## cyclo[CH2CH2CH2CH2CH2CH2] adsorbed on Al-terminated Al3Ti(110)
detailed balance with unit sticking on r2SCAN+rVV10//rev-vdW-DF2 results
remark: the same calculation in rev-vdW-DF2 missed its lab check on binding energies
log10 of the desorption rate constant in s⁻¹ (200 °C): 11.5
log10 of the desorption rate constant in s⁻¹ (300 °C): 12.1
log10 of the desorption rate constant in s⁻¹ (400 °C): 12.4

## 4H-SiC (P6_3mc), Be_Si, on the hexagonal site of Si, net spin 1 μB at charge -1 and 0 μB at charge -2
hybrid DFT (HSE06) results
remark: the carrier changes its orbital on the way; such barriers missed their lab check, and real ones can be far lower
classical capture barrier from the configuration-coordinate curves (electron capture at charge -1): 0.58 eV
Marcus capture barrier (electron capture at charge -1): 0.79 eV
Marcus capture barrier (hole capture at charge -2): 0.11 eV

## isolated neutral Co–Ru diatomic system, lowest electronic state found, classical scattering by the repulsive part of the potential, by centre-of-mass energy
scalar-relativistic LDA results
remark: not checked against measurements
momentum-transfer cross section (at 100 eV): 3.59 Å²
momentum-transfer cross section (at 300 eV): 2.36 Å²
momentum-transfer cross section (at 1000 eV): 1.36 Å²
momentum-transfer cross section (at 3000 eV): 0.739 Å²

## Si–N bond-breaking reaction of water, assisted by H3PO4, with the SiH-NH corner unit of a silicon nitride model cage (Si4(NH)6, remaining corners bearing H) in aqueous medium, 3 further explicit waters, etchant at 1 mol/L, associative path
ωB97M-V/C-PCM//B3LYP-D4 results
remark: this method missed its lab check
Gibbs energy of the reactant complex relative to the separated reactants (25 °C): 9.9 kJ/mol
Gibbs energy of the intermediate relative to the separated reactants (adduct, 25 °C): 10.0 kJ/mol
Gibbs energy of the product complex relative to the separated reactants (25 °C): -111.3 kJ/mol